When SrTiO3 (perovskite, 8 f.u. cell, 4 Ca in place of Sr) (one quasi-random supercell, (110)-oriented film, +2% epitaxial strain, P1 symmetry) is calculated with PBEsol (remark: not checked against measurements; for one orientation of the dopants), the ½(σ_11 + σ_22) in the film plane (positive when tensile) is 6.1 GPa.